We ran r²SCAN shifted to the HSE06 gap on Rb2HgGeO4 (space group I-4) and found that its long-wavelength refractive index is 1.84, its ε$_{∞}$ is 3.40, its index of refraction at 589 nm is 1.91, its birefringence in the long-wavelength limit is 0.072, its birefringence (λ = 589 nm) is 0.069 and its Abbe coefficient is 15. When (N$_{2}$H$_{6}$)Br$_{2}$·2H$_{2}$O (space group P2$_{1}$/c) is calculated with r²SCAN+rVV10 shifted to the HSE06 gap, the long-wavelength refractive index is 1.67, the ε$_{∞}$ is 2.80, the index of refraction at 589 nm is 1.70, the birefringence in the long-wavelength limit is 0.046, the birefringence (λ = 589 nm) is 0.050 and the Abbe coefficient is 43. When γ-caesium lead chloride is calculated with r²SCAN shifted to the HSE06 gap+SOC, the long-wavelength refractive index is 1.96, the ε$_{∞}$ is 3.82, the index of refraction at 589 nm is 2.13, the birefringence in the long-wavelength limit is 0.030, the birefringence (λ = 589 nm) is 0.047 and the direct absorption onset at α = 1 μm⁻¹ is 2.10 eV. We ran r²SCAN+U shifted to the HSE06 gap on CaCu$_{3}$Cr$_{2}$Sb$_{2}$O$_{12}$ (space group Pn-3) and found that its long-wavelength refractive index is 2.11, its ε$_{∞}$ is 4.47, its index of refraction at 589 nm is 2.18, its Abbe coefficient is 21, its direct absorption onset at α = 1 μm⁻¹ is 3.34 eV and its theoretical absorption onset energy minus bandgap is 0.05 eV.